DFT results

| formula | method | P-S distance to the leaving ligand in the reactant [Å] | total Wiberg-Mayer bond order to the leaving ligand | relaxed force constant of the bond that breaks [N/m] | Bader charge on the leaving ligand in the reactant [e] | electronic dissociation energy to unrelaxed fragments [kJ/mol] |
|---|---|---|---|---|---|---|
| the gas-phase reaction P(SMe)3 → P(SMe)2 + SMe | PBE0-D3(BJ) | 2.114 | 0.97 | 193 | -0.33 | 267 |
| gas-phase reaction PCl2(SH) → PCl2 + SH | PBE0-D3(BJ) | 2.108 | 1.03 | 227 | -0.29 | 267 |